## ScAl in Pm-3m, cubic, vacancy-mediated Cr diffusion, on Al's site, paired with a vacancy of Al, rich limits set by the pure elements or spontaneous vacancies, ignoring other compounds
PBEsol on r²SCAN geometries results
remark: the same calculation in r2SCAN missed its lab check; the whole cell distorts, so it may depend on the cell's size; an upper bound; diffusion in real samples may be far faster
Q with thermal equilibrium vacancies (Sc-rich limit): 3.32 eV
Q with thermal equilibrium vacancies (Al-rich limit): 4.25 eV

## zirconium (Zr) in P6₃/mmc, hexagonal, vacancy-mediated In diffusion, on Zr's site, paired with a vacancy of Zr
RPBE on r²SCAN geometries results
remark: the same calculation in r2SCAN missed its lab check on differences between solutes
intrinsic diffusion activation energy (equilibrium vacancies): 2.73 eV
E_a for diffusion at constant c_v: 0.68 eV

## tantalum disilicide (TaSi₂) in P6₂22, hexagonal, vacancy-mediated In diffusion, on Si's site, paired with a vacancy of Si, rich limits set by the pure elements or spontaneous vacancies, ignoring other compounds
PBEsol on r²SCAN geometries results
remark: the same calculation in r2SCAN missed its lab check; diffusion in real samples may be far faster
Q with thermal equilibrium vacancies (Ta-rich limit): 2.18 eV
Q with thermal equilibrium vacancies (Si-rich limit): 3.05 eV

## tungsten carbide (WC) in P-6m2, hexagonal, vacancy-mediated Be diffusion, on W's site, paired with a vacancy of W, rich limits set by the pure elements or spontaneous vacancies, ignoring other compounds
optB86b-vdW on r²SCAN geometries results
remark: the same calculation in r2SCAN missed its lab check; may not be converged with the cell's size; diffusion in real samples may be far faster
Q with thermal equilibrium vacancies (W-rich limit): 8.96 eV
Q with thermal equilibrium vacancies (C-rich limit): 8.47 eV

## Mo in Im-3m, Sc migration by the vacancy mechanism, on Mo's site, paired with a vacancy of Mo
RPBE on r²SCAN geometries results
remark: the same calculation in r2SCAN missed its lab check on differences between solutes
intrinsic diffusion activation energy (equilibrium vacancies): 3.95 eV
E_a for diffusion at constant c_v: 1.16 eV

## niobium nitride (NbN) in P-6m2, hexagonal, vacancy-mediated Be diffusion, on Nb's site, paired with a vacancy of Nb, rich limits set by the pure elements or spontaneous vacancies, ignoring other compounds
r²SCAN results
remark: this method missed its lab check; diffusion in real samples may be far faster
Q with thermal equilibrium vacancies (Nb-rich limit): 5.07 eV
Q with thermal equilibrium vacancies (N-rich limit): 2.41 eV

## Ti₂AlN in P6₃/mmc, hexagonal, vacancy-mediated Ag diffusion, on Al's site, paired with a vacancy of Al
PBEsol on r²SCAN geometries results
remark: the same calculation in r2SCAN missed its lab check; diffusion in real samples may be far faster
diffusion activation energy at the equilibrium vacancy concentration, bulk Al reference: 3.98 eV

## NbC in Fm-3m, Si migration by the vacancy mechanism, on Nb's site, paired with a vacancy of Nb, rich limits set by the pure elements or spontaneous vacancies, ignoring other compounds
r²SCAN results
remark: this method missed its lab check; diffusion in real samples may be far faster
Q with thermal equilibrium vacancies (Nb-rich limit): 6.89 eV
Q with thermal equilibrium vacancies (C-rich limit): 6.82 eV